Calculated properties

We ran HSE06 (partly with r2SCAN force constants) + T-matrix and Boltzmann transport on Ni on Si's site in 3C-SiC (space group F-43m) (charge -1, 3 unpaired electrons, no free-carrier scattering, 1e20 defects/cm³) (remark: the same calculation in r2SCAN missed its lab check on dopants that give free carriers; the defect's scattering is probably a little low; leaves out scattering by the defect's spin or reorientation; may not be converged in the phonon mesh; from a small supercell, whose images affect the defect strongly) and found that its lattice thermal conductivity κL at room temperature including only the force-constant perturbation of the defect is 378 W/m-K.
We ran r2SCAN + T-matrix and Boltzmann transport on a cadmium dopant on a gallium site in ZB AsGa (q = -1, without phonon-carrier scattering) (remark: this method missed its lab check on dopants that give free carriers; the defect's scattering is probably a little low) and found that its κph (T = 300 K, n_def = 1 × 10¹⁷ cm⁻³) is 42.5 W/m-K, its kL (300 K, defect conc. 1e18 cm⁻³) is 41.9 W/m-K, its lattice thermal conductivity κl (300 K, 1e19 defects/cm³) is 38.2 W/m-K, its κph (T = 300 K, N_def = 1 × 10²⁰ cm⁻³) is 26.9 W/m-K and its κL at room temperature with 1 × 10²¹ defects/cm³ is 13.7 W/m-K.
When a tungsten dopant on a boron site in cubic BP (q = -1, without phonon-carrier scattering) is calculated with PBEsol (partly with r2SCAN force constants) + T-matrix and Boltzmann transport (remark: the same calculation in r2SCAN missed its lab check on dopants that give free carriers; rough, as it's largely extrapolated to long waves; from a small supercell, whose images affect the defect strongly), the κL at room temperature with 1 × 10²¹ defects/cm³ is 27.7 W/m-K.
When an arsenic dopant on an indium site in rhombohedral GaInO4Zn (space group R3m, #160) (ordered structure, charge state +2, phonon-carrier scattering neglected, directionally averaged) is calculated with PBEsol (partly with r2SCAN force constants) + T-matrix and Boltzmann transport (remark: the same calculation in r2SCAN missed its lab check on dopants that give free carriers; the defect's scattering is probably a little low; the real, disordered material conducts heat much less well), the κph (T = 300 K, n_def = 1 × 10¹⁷ cm⁻³) is 23.2 W/m-K, the kL (300 K, defect conc. 1e18 cm⁻³) is 23.2 W/m-K, the lattice thermal conductivity κl (300 K, 1e19 defects/cm³) is 22.8 W/m-K, the κph (T = 300 K, N_def = 1 × 10²⁰ cm⁻³) is 20.1 W/m-K and the κL at room temperature with 1 × 10²¹ defects/cm³ is 12.7 W/m-K.
We ran r2SCAN + T-matrix and Boltzmann transport on a substitutional chlorine impurity in diamond (C) (defect charge +2, spin moment 1 μB, 1×10²⁰ defects per cm³, phonon-electron scattering not included) (remark: this method missed its lab check on dopants that give free carriers; leaves out scattering by the defect's spin or reorientation) and found that its lattice thermal conductivity at room temperature with defect scattering from the mass difference only is 876 W/m-K and its lattice thermal conductivity κL at room temperature including only the force-constant perturbation of the defect is 623 W/m-K.
We ran r2SCAN + T-matrix and Boltzmann transport on interstitial O in wurtzite GaN (space group P63mc) (charge -2, no free-carrier scattering, 1e20 defects/cm³, averaged over directions) (remark: this method missed its lab check on dopants that give free carriers; the defect's scattering is probably a little low) and found that its lattice thermal conductivity κL at room temperature for a boundary mean free path of 20 nm is 15.3 W/m-K, its lattice thermal conductivity κL at room temperature for a boundary mean free path of 100 nm is 30.9 W/m-K and its lattice thermal conductivity κL at room temperature for a boundary mean free path of 1000 nm is 54.2 W/m-K.
When a substitutional zirconium impurity in diamond cubic Si (space group Fd-3m, #227) (neutral, Zr relaxed off-center) is calculated with HSE06 (partly with r2SCAN force constants) + T-matrix and Boltzmann transport (remark: the same calculation in r2SCAN missed its lab check; rough, as it's largely extrapolated to long waves; from a small supercell, whose images affect the defect strongly), the κL at room temperature with 1 × 10²¹ defects/cm³ is 22.4 W/m-K.
We ran PBEsol (partly with r2SCAN force constants) + T-matrix and Boltzmann transport on a copper dopant on a gallium site in β-Ga2O3 (space group C2/m, #12) (octahedral Ga site, neutral, 2 unpaired electrons, averaged over directions) (remark: the same calculation in r2SCAN missed its lab check; leaves out scattering by the defect's spin or reorientation) and found that its κph (T = 300 K, n_def = 1 × 10¹⁷ cm⁻³) is 17.0 W/m-K, its kL (300 K, defect conc. 1e18 cm⁻³) is 17.0 W/m-K, its lattice thermal conductivity κl (300 K, 1e19 defects/cm³) is 16.9 W/m-K, its κph (T = 300 K, N_def = 1 × 10²⁰ cm⁻³) is 16.5 W/m-K and its κL at room temperature with 1 × 10²¹ defects/cm³ is 13.9 W/m-K.
When Ga on Al's site in α-Al2O3 (space group R-3c) (neutral, averaged over directions) is calculated with r2SCAN + T-matrix and Boltzmann transport (remark: this method missed its lab check), the κph (T = 300 K, n_def = 1 × 10¹⁷ cm⁻³) is 39.5 W/m-K, the kL (300 K, defect conc. 1e18 cm⁻³) is 39.4 W/m-K, the lattice thermal conductivity κl (300 K, 1e19 defects/cm³) is 38.7 W/m-K, the κph (T = 300 K, N_def = 1 × 10²⁰ cm⁻³) is 33.8 W/m-K and the κL at room temperature with 1 × 10²¹ defects/cm³ is 21.6 W/m-K.
We ran HSE06 (partly with r2SCAN force constants) + T-matrix and Boltzmann transport on O on Ge's site in zinc-blende GeSi (space group F-43m) (ordered model, neutral, O relaxed off the site, like an interstitial beside a vacancy) (remark: the same calculation in r2SCAN missed its lab check; from a small supercell, whose images affect the defect strongly; the real, disordered material conducts heat much less well) and found that its κph (T = 300 K, n_def = 1 × 10¹⁷ cm⁻³) is 132 W/m-K, its kL (300 K, defect conc. 1e18 cm⁻³) is 122 W/m-K, its lattice thermal conductivity κl (300 K, 1e19 defects/cm³) is 83.9 W/m-K, its κph (T = 300 K, N_def = 1 × 10²⁰ cm⁻³) is 34.2 W/m-K and its κL at room temperature with 1 × 10²¹ defects/cm³ is 11.5 W/m-K.
When a germanium dopant on a phosphorus site in zinc-blende InP (space group F-43m, #216) (net charge -1 per defect, number density 1 x 10^20/cm^3, scattering by free charge carriers excluded) is calculated with PBEsol (partly with r2SCAN force constants) + T-matrix and Boltzmann transport (remark: the same calculation in r2SCAN missed its lab check on dopants that give free carriers; the defect's scattering is probably a little low), the lattice thermal conductivity κL at room temperature including only the force-constant perturbation of the defect is 36.4 W/m-K.
We ran r2SCAN + T-matrix and Boltzmann transport on a titanium dopant on a silicon site in beta-N4Si3 (space group P63/m, #176) (defect charge q = 0, orientation-averaged) (remark: this method missed its lab check; this method makes the pure crystal's conductivity far too high) and found that its κph (T = 300 K, n_def = 1 × 10¹⁷ cm⁻³) is 205 W/m-K, its kL (300 K, defect conc. 1e18 cm⁻³) is 202 W/m-K, its lattice thermal conductivity κl (300 K, 1e19 defects/cm³) is 179 W/m-K, its κph (T = 300 K, N_def = 1 × 10²⁰ cm⁻³) is 107 W/m-K and its κL at room temperature with 1 × 10²¹ defects/cm³ is 43.6 W/m-K.